Sn2PbSe3 (P-3m1); r2SCAN+rVV10; solar energy absorption of an opaque layer: 44 %; T_lum (film thickness 10 nm): 11 %; bandwidth of hyperbolic dispersion: 0.00 eV; ⟨ε_2^inter⟩ (800–2500 nm): 14
IrMgSr2O6 (I4/m); r2SCAN meta-GGA; average electron effective mass: 0.97 m0
YbRbSb (P4/nmm); r2SCAN+rVV10; energy above the ground-state hull: 0.0 meV per atom; E_coh: 2.88 eV atom⁻¹; crystallographic density D_x: 5.35 g/cm3; formation energy with SOC: -0.899 eV atom⁻¹
MgHf2Pd9 (P4/mmm); r2SCAN meta-GGA; shear modulus μ: 71.5 GPa; modulus of elasticity: 188 GPa; Poisson ratio: 0.32; crystallographic density D_x: 11.9 g/cm3; bulk modulus: 170 GPa; universal anisotropy factor A_U: 0.80
RuRb3OF5 (I4mm); r2SCAN shifted to the HSE06 gap; long-wavelength index of refraction: 1.55; clamped-ion dielectric permittivity ε(∞): 2.41; real refractive index (589 nm): 1.57; zero-frequency electronic birefringence Δn(0): 0.133; birefringence Δn at 589 nm: 0.150; ν_d: 44
Cs3Ag2PuCl8 (C2/m); r2SCAN+U; NN Ag–Cl separation: 2.39 Å; NN Pu–Cl separation: 2.70 Å; NN Cs–Cl separation: 3.24 Å
K3WO3F3 (R3); r2SCAN + spin-orbit coupling; r2SCAN gap with SOC: 4.96 eV; vs experiment: K3WO3F3 (phase not stated): band gap 4.3 eV (single crystal, inter-band transition energy)
HfFe6Zn6 (Immm); r2SCAN meta-GGA; d_NN(Fe–Fe): 2.42 Å; NN Fe–Zn separation: 2.48 Å; d_NN(Zn–Zn): 2.57 Å; NN Hf–Zn separation: 2.90 Å
PdAg2Zn (P4/mmm); r2SCAN meta-GGA; d_NN(Ag–Ag): 2.76 Å; NN Pd–Zn separation: 2.76 Å
TiVMn2 (Fm-3m); r2SCAN meta-GGA; Ti 3d projected DOS at the Fermi level (states/eV per Ti atom): 0.69; V 3d projected DOS at the Fermi level (states/eV per V atom): 0.36; Mn 3d projected DOS at the Fermi level (states/eV per Mn atom): 0.61
NiCo5La12 (C2/m); r2SCAN+rVV10; bulk resistivity times mean free path along the axis where the product is largest: 31.6 ×10⁻¹⁶ Ω m²; current spin polarization: -4 %
RbOH·H2O (Cmc2_1); r2SCAN meta-GGA; density-of-states mass of conduction electrons: 0.45 m0; N_C (300 K): 7.6e+18 cm^-3; E_CB2 − E_CB1: 2.58 eV; hole effective mass m_h*: 11 m0; valence-band density-of-states effective mass: 22 m0; effective density of states for holes at room temperature: 2.7e+21 cm^-3
C16H12O10 (P-1); r2SCAN+rVV10; m_h* (9° from c*): 3.8 m0; hole effective mass at 20° from [1−10]: 7.4 m0; hole effective mass at 14° from [110]: 25 m0
Ti2Ta4C3Sb3 (C2/c); r2SCAN meta-GGA; volume per atom: 15.5 Å³/atom
NiRhZnIn (Pmmm); r2SCAN meta-GGA; real permittivity ε′ at 633 nm: -4.4; imaginary dielectric function ε_2(633 nm): 17
WLi3F7 (R3m); HSE06 hybrid DFT; computed band-gap energy: 3.31 eV